Computed values

DFT-LDA gives TlAgNa$_{2}$Br$_{2}$Cl$_{4}$ [P1, No. 1] an enthalpy of mixing ΔH$_{mix}$ from the R3 end members Na$_{2}$AgTlCl$_{6}$ and Na$_{2}$AgTlBr$_{6}$ of 2.948 meV atom⁻¹.